Calculated properties

(10-10) 2H-cuprous aluminate surface, t_film = 9.9 Å / BEEF-vdW (remark: doubtful: it includes the strain energy of another functional's geometry) / surface energy per unit area 0.95 J m-2
(10-10) Cu11Al surface (P-62m, No. 189), t_film = 11.4 Å / SevenNet-0 (machine-learned potential) / surface energy per unit area 1.51 J m-2
SrIn2SnO6 (R-3), (11-20) surface, 11.1 Å film / MACE-MPA-0 (machine-learned potential) / surface energy per unit area 0.99 J m-2
(001) Pt2Cu5 surface (C2/c, No. 15), t_film = 13.6 Å / r²SCAN / surface energy per unit area 2.07 J m-2